| Crystal | Space group | Theory | Lowest Γ-point phonon frequency excluding acoustic modes (imaginary reported as negative) [1/cm] |
|---|---|---|---|
| rhombohedral Co$_{5}$NiRu | No. 160 | PET-OMat-S (machine-learned potential) | 63.92 |